Q: What does DFT-HSE06 give for KLi<sub>2</sub>P (space group P6/mmm, No. 191)?
A: The magnetization M is 0.00 Bohr magnetons per atom.

Q: What does r2SCAN+U give for NiPdTeO<sub>6</sub> (space group P4<sub>2</sub>nm, No. 102)?
A: The mean atomic volume is 10.7 Å^3/atom.